Simulation summary

| Formula | Space group | Case | Theory | Remark | Result |
|---|---|---|---|---|---|
| SrPtO3 | R-3 | (11-20) surface, 8.3 Å film | HSE06 | - | computed energy band gap 2.30 eV |
| Ti4SiC2As | P-6m2 | (11-20) surface, 7.7 Å film | SevenNet-l3i5 (machine-learned potential) | - | surface energy 2.04 J/m2 |
| NbZn2Ga | P4/mmm | neutral Nb-on-Ga antisite, 32-atom cell, from the pure elements | r2SCAN | - | formation energy 1.75 eV |
| ordered Hf1.5Zr0.5NbN3 | No. 187 | neutral niobium on the hafnium site (site 2 of 2), periodic cell with 48 atoms | r²SCAN+SOC | - | N(E) within ~0.4 eV of E_F 0.355 states/eV per atom |
| HfCoSi | Pnma | neutral Si interstitial, 24-atom cell, from the pure elements | r²SCAN-L | doubtful: it includes the strain energy of another functional's geometry | formation energy 3.16 eV |
| Ca3MnNiO6 | No. 167 | neutral interstitial oxygen, 44-atom cell, μ_i = μ_i(pure element) | r²SCAN+rVV10 | not the ground state | formation energy 1.30 eV |
| Fe2Pd6Ag | - | (001)-oriented film, with a thickness of about 8 Å, orientation given in the ordered crystal's own axes | PBEsol+SOC | - | net magnetic moment μ 0.97 μB/atom |
| Ag4In5 | No. 12 | - | r2SCAN | - | volume per atom 22.1 Å^3/atom |
| Ta3W3Mo | Cm | - | LDA | - | N(E) within ~0.4 eV of E_F 0.631 states/eV per atom |
| ordered Sn0.5Si1.5GeC | No. 6 | - | r2SCAN | - | a-axis length 6.278 Å; lattice parameter b 3.604 Å; c-axis length 12.00 Å |
| Pt9Pd2Zn | P4/mmm | neutral Zn vacancy, 48-atom cell, from the pure elements | BEEF-vdW | doubtful: it includes the strain energy of another functional's geometry | formation energy 1.81 eV |
| WRh3Al2 | - | (101)-oriented film, film thickness ca. 11 Å, Miller indices {301} in the underlying tetragonal lattice, Co substitution at the outermost Al positions | r2SCAN | - | net magnetic moment μ 0.24 μB/atom |